Calculated properties

ωB97X-D3(BJ) predicts that the reactant complex (RC) of the oxidative addition Rh(CH$_2$CHCH$_2$)(CO)(g) + H$_2$S(g) → RhH(CH$_2$CHCH$_2$)(SH)(CO)(g) (singlet state) has a S-H distance (bond that the reaction breaks) of 1.35 Å, a S-H Mayer bond order (bond that the reaction breaks) of 0.95, a Rh-S distance (bond that the reaction forms) of 2.32 Å, a Rh-S Mayer bond order (bond that the reaction forms) of 0.56, a Rh-H distance (bond that the reaction forms) of 2.99 Å and a Rh-H Mayer bond order (bond that the reaction forms) of 0.00.